First-principles data

GFN1-xTB (tight binding) predicts that Pb₃Se₂Te [P3̄m1, trigonal] ((0001)-plane biaxial strain: -1.5%) has a strain energy of 3.273 meV atom⁻¹ and an average in-plane stress (tensile positive) of -1.289 GPa.
PET-OMAD-S (machine-learned potential) gives Ti₃TaSi₄ [Pmmm, orthorhombic] (ε_[100] = +0.8%, uniaxial) a strain energy of 0.273 meV atom⁻¹ and a uniaxial tensile stress (negative in compression) of 0.785 GPa.